Simulation summary

When K3C4S in #166 is calculated with r2SCAN+rVV10, the reflectivity difference ΔR between polarisations at λ = 1064 nm is 72 points.
When Na3SnBi2 in #63 is calculated with r2SCAN+rVV10, the reflectivity difference ΔR between polarisations at λ = 1064 nm is 43 points.
We ran r2SCAN+rVV10 on Tm3S4 in Cmmm and found that its reflectivity difference ΔR between polarisations at λ = 1064 nm is 20 points.
When Y4ZrN5 in #87 is calculated with r2SCAN+rVV10, the reflectivity difference ΔR between polarisations at λ = 1064 nm is 3 points.